{"formula": "V4SiS8", "sg": "F-43m", "xc": "LDA", "net moment [μB/atom]": 0.0}
{"formula": "InBiSb2S6", "sg": "Cm, monoclinic", "xc": "rVV10", "mean electron mass [m_e]": 0.35}
{"formula": "Al2Ru", "sg": "I4/mmm, tetragonal", "case": "+2.25% axial strain along [001] at fixed cross-section", "xc": "r²SCAN", "mean distance to the nearest neighbour [Å]": 2.593, "shortest distance from Al to its first shell of neighbours [Å]": 2.593, "longest distance from Al to its first shell of neighbours [Å]": 3.123}
{"formula": "Hf2C", "sg": "P-3m1, trigonal", "case": "lattice parameters set to Ta2C values", "xc": "PET-MAD-S 1.6 (machine-learned potential)", "lowest optical phonon at the zone centre (negative if imaginary) [cm⁻¹]": 149.3}